Computed values

- one Co adatom on 0.25 ML O/Cu(100): DFT-PBEsol (remark: the same calculation in r2SCAN+rVV10 missed its lab check on metal adatoms; the added element's arrangement is assumed) adsorption energy from the free atom (negative if bound) -4.701 eV
- a single Cr adatom on Ru(0001), with a full layer of H in fcc hollows: RPBE (remark: the same calculation in r2SCAN+rVV10 missed its lab check on metal adatoms) adsorption energy from the free atom (negative if bound) -1.888 eV
- single zinc atom on the (100) face of tungsten: RPBE (remark: the same calculation in r2SCAN+rVV10 missed its lab check on metal adatoms) adsorption energy from the free atom (negative if bound) -1.556 eV
- a single Bi adatom on bare GaAs(110): rev-vdW-DF2 (remark: the same calculation in r2SCAN+rVV10 missed its lab check on metal adatoms) adsorption energy from the free atom (negative if bound) -2.047 eV
- Ni/Au(111) (single adatom, 3% biaxial compression): r²SCAN+rVV10 (remark: this method missed its lab check on metal adatoms; the adatom is metastable, as it's lower once it enters or rearranges the surface) adsorption energy from the free atom (negative if bound) -3.086 eV
- isolated Ta adatom on the clean p(2×2) buckled-dimer Ge(100) surface: DFT-PBEsol (remark: the same calculation in r2SCAN+rVV10 missed its lab check on metal adatoms; it lies within the top layers, so is no ordinary adatom) adsorption energy from the free atom (negative if bound) -7.297 eV
- single Pt adatom on single-layer WS2 with its in-plane lattice constant expanded by 3% in both directions: HSE06+D3(BJ)//r²SCAN+rVV10 (remark: the same calculation in r2SCAN+rVV10 missed its lab check on metal adatoms) adsorption energy from the free atom (negative if bound) -2.917 eV
- a single Mg adatom on Ni(100): r²SCAN+rVV10 (remark: this method missed its lab check on metal adatoms) adsorption energy from the free atom (negative if bound) -2.679 eV
- a single Fe adatom on bare ZrN(100): rev-vdW-DF2 (remark: the same calculation in r2SCAN+rVV10 missed its lab check on metal adatoms; the program warned about an electronic state) adsorption energy from the free atom (negative if bound) -2.994 eV
- single tantalum atom on the (100) face of iridium: r²SCAN+rVV10 (remark: this method missed its lab check on metal adatoms) adsorption energy from the free atom (negative if bound) -9.495 eV
- Ge adatom on single-layer 1T-ZrS2: r²SCAN+rVV10 (remark: not checked against measurements; may depend on the cell and k-mesh) adsorption energy from the free atom (negative if bound) -2.529 eV
- single osmium atom on the (110) face of rhodium: DFT-PBEsol (remark: the same calculation in r2SCAN+rVV10 missed its lab check on metal adatoms; functionals disagree on its spin) adsorption energy from the free atom (negative if bound) -7.575 eV